{"formula": "bare molybdenum(110)", "case": "reaction Ti(NMe2)4 → C8H23N4Ti* + H* (by C-H scission; Ti(NMe2)4 = tetrakis(dimethylamido)titanium), at a gas pressure of 10 Pa, in a 1.12 nm² simulation cell", "xc": "transition-state theory on r2SCAN+rVV10", "remark": "this method missed its lab check on sticking probabilities", "Arrhenius activation energy of the reaction from the adsorbed state (250 °C) [eV]": 0.33, "log10 of the prefactor of the reaction from the adsorbed state in s⁻¹ (250 °C)": 13.1, "log10 of the rate constant of the reaction from the adsorbed state in s⁻¹ (250 °C)": 10.0, "log10 of the reverse rate constant in s⁻¹ (250 °C)": -0.6, "log10 of the reaction probability per collision (250 °C)": 0.0}